DFT results

crystal & space group & system & theory & result \\
\hline
FeCo2PdNi4 & #115 & neutral iron-on-nickel antisite (next to 4 Co, 4 Ni and 4 Pd), 32-atom simulation cell & BEEF-vdW & N(E) within ~0.4 eV of EF 1.032 states/eV per atom; spin polarization near EF -65.27 %; net magnetic moment of the simulation cell (spin only) 37.66 μB; largest atomic spin magnetic moment 2.889 μB \\
Ba4CaInAl5 & P-6m2 & Si substituting for Al (4-fold site), 1 in 20 & r2SCAN & N(E) within ~0.4 eV of EF 0.532 states/eV per atom \\
NbMoCuAl3 & #186 & - & OFR2 & N(E) within ~0.4 eV of EF 0.365 states/eV per atom \\
Ru4Al3B2 & #123 & neutral boron vacancy, 36-atom simulation cell & BEEF-vdW & N(E) within ~0.4 eV of EF 0.418 states/eV per atom \\
Ta3Nb5As3P5 & #8 & - & HISS & N(E) within ~0.4 eV of EF 0.126 states/eV per atom \\
Ti2WGe2 & #127 & vanadium dopant on a titanium site, site fraction 1/12 & LDA & N(E) within ~0.4 eV of EF 0.519 states/eV per atom \\
Ba5Ag3 & #193 & calcium dopant on a barium site (14-fold site), site fraction 1/20 & r²SCAN-L & N(E) within ~0.4 eV of EF 1.024 states/eV per atom \\
Hf2MnRh & #123 & neutral rhodium-on-manganese antisite, 32-atom simulation cell & HSE12s & N(E) within ~0.4 eV of EF 0.297 states/eV per atom \\